First-principles data

* N diffusing outward at the Mo/Si-terminated (110) surface of MoSi2 in its tetragonal form, 5.6 at./nm² of adsorbed N (3 per simulation cell), weakest-bound atom migrating from the deeper (2.15–4.3 Å) to the shallower (≤ 2.15 Å) subsurface region, most stable site in each, others as surface spectators: r2SCAN+rVV10 + harmonic transition-state theory on rescaled rev-vdW-DF2 geometries and vibrations (remark: not checked against measurements) log₁₀(k/s⁻¹) at 200 °C 7.3, log₁₀(k/s⁻¹) at 300 °C 8.3, log₁₀(k/s⁻¹) at 400 °C 9.1
* inward diffusion of F at the Si-terminated NiSi2(111) surface, the most weakly bound atom of an adsorbed layer of 9.8 F atoms/nm² (5 per cell), with the others left on the surface, from its most stable site on the surface to that up to 2.58 Å deep: RPBE + harmonic transition-state theory on rescaled rev-vdW-DF2 geometries and vibrations (remark: not checked against measurements; metastable, as a structure with another adatom moved lies lower; a lower minimum on the outer side makes the barrier from there higher; the saddle leads to a state with another adatom moved) log₁₀(k/s⁻¹) at 200 °C -12.2, log₁₀(k/s⁻¹) at 300 °C -8.0, log₁₀(k/s⁻¹) at 400 °C -5.0